First-principles data

Task: estimate the DFT (PBEsol) result for Ba2Nb2O7 (C2/m, no. 12) (-3% uniaxial strain along [010]) (remark: without LO-TO splitting).
Answer: highest zone-center phonon 879 cm⁻¹

Task: estimate the N12-SX result for BaSr3O4 (Pm-3m, no. 221) (at 4 GPa).
Answer: calculated band gap 3.90 eV

Q: What does r2SCAN+rVV10 give for VSn2S2Se4 (P3m1, no. 156)?
A: The lowest optical phonon at the zone centre (negative if imaginary) is -147.3 cm⁻¹.

Q: What does r2SCAN meta-GGA give for Y2NO (R-3m, no. 166) (on the lattice of Sc2NO)?
A: The mean distance to the nearest neighbour is 2.231 Å and the mean distance from the Y site to its 6 nearest neighbours is 2.236 Å.